Simulation summary

| Crystal | Case | Functional | Remark | Result |
|---|---|---|---|---|
| molybdenum impurity at the (10-11)[1-210] symmetric tilt boundary in hexagonal close-packed ruthenium | one segregated atom for every 0.66 nm² of boundary | r2SCAN meta-GGA | not checked against measurements | solute energy at the most stable free-surface site on either side of the fracture, relative to substitutional solution in bulk Ru (negative = segregates) -0.29 eV |
| interfacial Ta in the Ru(0001)/β-Si3N4(0001) coincidence-lattice supercell | solute coverage 1 atom per 1.58 nm², 25:3 coincidence cell, 30° rotation, Si3N4 strained 2.6% and 2.6% | r2SCAN meta-GGA | not checked against measurements; an idealized interface, with no sites tried inside the Si3N4 | surface segregation energy, substitutional solute in bulk Ru to the Ru fracture surface, negative if bound -0.53 eV |
| Mo at the Ru(0001)/O-terminated α-quartz SiO2(0001) coincidence interface | solute coverage 1 atom per 0.82 nm², 13:4 coincidence cell, 13.9° rotation, SiO2 strained -0.9% and -0.9% | r2SCAN meta-GGA | not checked against measurements; an idealized interface, with no sites tried inside the SiO2; the fracture surfaces are metastable; the bare oxygen-rich face may have a lower form | surface segregation energy, substitutional solute in bulk Ru to the Ru fracture surface, negative if bound -0.35 eV |
| Mo at the coincidence interface of Ru(0001) with Ti(0001) | one solute atom per 1.01 nm², matched at 16:13 surface cells, rotated by 13.9°, Ti strained by 2.2% and 2.2% | r2SCAN meta-GGA | not checked against measurements; an idealized interface, with no sites tried inside the Ti; the conductor would break within itself first | E_seg^FS (solute on the Ti fracture surface vs. substitutional in bulk Ru, negative if bound) 2.00 eV |
| Al at the coincidence interface of Ru(0001) with Ta-terminated WC-type TaN(0001) | one solute atom per 1.01 nm², matched at 16:13 surface cells, rotated by 13.9°, TaN strained by 2.2% and 2.2% | r2SCAN meta-GGA | not checked against measurements; an idealized interface, with no sites tried inside the TaN; the host has moments that may be an artifact; the conductor would break within itself first | surface segregation energy, substitutional solute in bulk Ru to the Ru fracture surface, negative if bound -1.09 eV |
| interfacial Mn in the Ru(0001)/N-TiN(111) coincidence interface (N-terminated TiN) | solute coverage 1 atom per 1.01 nm², 16:13 coincidence cell, 13.9° rotation, TiN strained 0.3% and 0.3% | r2SCAN meta-GGA | not checked against measurements; an idealized interface, with no sites tried inside the TiN | ΔE_seg^s, bulk Ru substitutional site → TiN fracture surface (negative if segregation is favored) -1.55 eV |
| Si at the Ru(0001)/bcc Ta(110) coincidence interface | one solute atom per 0.76 nm², with Ta strained 0.2% and -1.8% to fit a 6:5 surface-cell match at 19.5° rotation | r2SCAN meta-GGA | not checked against measurements; an idealized interface, with no sites tried inside the Ta; the conductor would break within itself first | surface segregation energy, substitutional solute in bulk Ru to the Ru fracture surface, negative if bound -1.17 eV |
| copper segregated at the Ru(0001)∥Si-terminated 3C-SiC(111) coincidence interface | solute coverage 1 atom per 0.76 nm², 4:3 coincidence cell, 30° rotation, SiC strained 1.4% and 1.4% | r2SCAN meta-GGA | not checked against measurements; an idealized interface, with no sites tried inside the SiC | surface segregation energy, substitutional solute in bulk Ru to the Ru fracture surface, negative if bound -0.92 eV |